| Formula | System | Functional | Remark | Result |
|---|---|---|---|---|
| PH2* → PH* + H* step on the Si-terminated PtSi(011) slab (axes b < a < c) | - | r2SCAN+rVV10//rev-vdW-DF2 | not checked against measurements | ΔEr (each adsorbed species calculated separately) -0.31 eV |
| O vacancy filled by one H in amorphous In-Ga-Zn oxide, In:Ga:Zn atomic ratio 1:3:6 | - | HSE06 (relaxed in HSE06) | a learned potential made the glass; not checked against measurements | reaction energy per H for filling the vacancy with H from H2(g), standard deviation over sites (q = 0 empty, q = +1 filled, EF at CBM) 0.28 eV; reaction energy per H for filling the vacancy with H from H2(g), standard deviation over sites (q = +2 empty, q = +1 filled, EF at CBM) 0.45 eV |
| one W atom on free-standing monolayer 1H-MoTe2 with one Mo vacancy | - | r2SCAN+rVV10 | not checked against measurements; leaving the opening costs more | through-sheet diffusion barrier from the deepest site 7.60 eV |
| bare Si0.5Ge0.5(100) slab whose surface dimers are buckled with p(2×2) periodicity | reaction PH3 → PH2* + H*, 1.22 nm² of surface per supercell | rev-vdW-DF2//r2SCAN+rVV10 | r2SCAN+rVV10 missed its lab check on barriers; a lower path may exist; one random arrangement of the alloy | activation energy from the adsorbed state 0.51 eV; TS energy relative to separated reactants -0.53 eV |
| single Sb dopant replacing a host atom 5.2 Å under the Rh(110) surface | - | RPBE on rescaled rev-vdW-DF2 geometries | the same calculation in rev-vdW-DF2 missed its lab check on pure metals | substitution energy of Sb for Rh (Sb referenced to gas-phase SbH3 minus 3/2 H2, Rh to solid Rh) -1.38 eV |
| amorphous mixed oxide of indium, gallium and zinc in the atomic proportions 4:2:3 | In atom (bonded to 6 O; 3.20 Å from the defect) at interstitial H (charge -1; as a hydroxyl; nearest metals Zn at 2.3 Å, Zn at 2.3 Å, Zn at 2.5 Å, In at 2.7 Å and In at 3.1 Å) | LAK on r2SCAN geometries | such values missed their lab check, which had only other elements; a learned potential made the glass; it may ionize in a larger cell; metals trap two of the electrons, and in HSE06 such forms are almost never as stable as charge +1 | ¹¹⁵In quadrupole coupling C_Q (eQV_zz/h) 131 MHz |
| bare Mo(110) | reaction MoO2Cl2 → MoO2Cl2* (between the inhibitors) at a full inhibitor layer of butanal (bound by butanal → C4H7O* + ½ H2; 5.9 per nm²), 1.54 nm² cell, gas at 10 Pa | transition-state theory on rev-vdW-DF2//r2SCAN+rVV10 | not checked against measurements; from a constrained structure, not a true saddle; the top may be a constrained point on the way into the layer; with estimated vibrations | log10 of the reaction probability at 400 °C -11.6 |
| (0001) surface of LaF3 | ligand transfer F* + Sn(acac)2 → acac* + SnF(acac), which hands acac to a top La atom (originally bonded to 9 F), periodic surface cell, 1.33 nm² in area | r2SCAN+rVV10 | the saddle covers only a later part of the step | interatomic O-La distance in the activated complex (bond made by the reaction) 2.49 Å; interatomic Sn-F distance in the activated complex (bond made by the reaction) 2.10 Å; Sn-O interatomic distance at the saddle point, shorter of two bonds the reaction breaks 3.14 Å; Sn-O distance at the transition state, a bond that the reaction breaks, longer of two 4.91 Å; F-La interatomic distance at the saddle point, shorter of two bonds the reaction breaks 2.56 Å; F-La distance at the transition state, a bond that the reaction breaks, longer of two 2.61 Å |
| amorphous In-Ga mixed oxide with a molar In-to-Ga ratio of 2:1 | O atom (bonded to 2 In and 2 Ga; 3.04 Å from the defect) at an O vacancy holding one H (charge +1; as H on metal; the missing O was bonded to 2 In and 1 Ga; nearest metals In at 2.0 Å, In at 2.1 Å, Ga at 2.8 Å, In at 3.1 Å and Ga at 3.2 Å) | LAK on r2SCAN geometries | such values missed their lab check; a learned potential made the glass; includes a lasting rearrangement of the glass | electric quadrupole coupling constant C_Q of the O-17 nucleus 4.39 MHz |
| a-SiO2 with an OH site density of 4.1 sites/nm² | reaction O-H* + GeCl4 → O-GeCl3* + HCl, 1.45 nm² of surface per supercell | r2SCAN+rVV10 | one patch of a glass that a learned potential made; the slab has a lower form | bond distance of the new Ge-O bond in the final state 1.76 Å; bond distance of the new H-O bond in the final state 0.97 Å |
| polar o-Hf0.5Zr0.5O2 with 3.12% of the cations replaced by Ca and 1.56% of the O sites left vacant as compensation | (001) epitaxial film, biaxial strain of +2%, alloy modelled by one Zr16Hf15CaO63 SQS, spatially uniform switching by oxygen transit through the metal planes, via Pbcm | r2SCAN+rVV10 | not checked against measurements | activation barrier for ferroelectric switching 153.5 meV per formula unit; energy of the switched state relative to the initial state, with the dopant sites unchanged 0.8 meV per formula unit; c-axis spontaneous polarization, half the polarization change on switching 68.6 μC/cm² |
| co-substituted Sc_Ga–O_N pair at the 180° (10-10) DW in wurtzite-phase GaN | zigzag-type inversion domain wall (IDB*), charge +1, defect occupying (0.333, 0.667, 0) and (-0.333, 0.333, 0) of the non-polar reference cell, one per 99 Å² of wall | r2SCAN on r2SCAN+rVV10 geometries | not checked against measurements; uncorrected for its images' field, which can attract the wall | binding energy of the defect to the domain wall, positive for attraction 0.274 eV; abs(E_domain 1 − E_domain 2) of the defect 0.000 eV |